DFT results

Crystal	Symmetry	Method	Remark	DOS within ~0.4 eV of EF [states/eV per atom]
Nb6SnPb	Pm-3	LAK	doubtful	0.971